Si on B's site next to a vacancy of B in BN (F-43m) (charge -1, spin 1/2, about Cs symmetry, nucleus: B with 4 N at 1.52 to 1.59 Å, 1.52 Å from the atom with the most spin) was studied in r2SCAN on HSE06 geometries (remark: in a test radical the isotropic part was over 25% off the all-electron value), where its ¹¹B Fermi contact term A_iso equals -22.8 MHz and its dipolar hyperfine coupling T of ¹¹B (A∥ = a_iso + 2T) equals 2.77 MHz.